DFT results

When TaRu3 (Pm-3m) is calculated with DFT-r2SCAN, the bulk elastic modulus is 300 GPa. When MnNiRh2Ga2 (Immm) is calculated with DFT-r2SCAN, the bulk elastic modulus is 185 GPa. We ran DFT-r2SCAN on ordered Cs0.5Li0.5BC7 (Pmm2) and found that its bulk elastic modulus is 114 GPa. We ran r2SCAN+rVV10 on Ca3CdZnAs2S2 (R-3m) and found that its bulk elastic modulus is 62 GPa.